Computed values

Formula & Symmetry & Functional & Calculated bandgap energy [eV] \\
\hline
PtVS4 & P1 & hybrid DFT (HSE06) & 1.13 \\
ZrCrCo & Amm2 & DFT (r2SCAN) & 0.00 \\